[r2SCAN] Au2Cu2Mn4N in I4/mmm, No. 139, (114)-oriented surface: surface formation energy = 1.44 J/m^2
[r2SCAN+rVV10] Hg2TeI2 in I-42d, No. 122, (312)-oriented surface: surface formation energy = 0.11 J/m^2
[r2SCAN] SnIn2Te in Pmma, No. 51, (103)-oriented surface: surface formation energy = 0.35 J/m^2
[r2SCAN+rVV10] Zr2N2Te in P63/mmc, No. 194, (0001)-oriented surface: surface formation energy = 0.94 J/m^2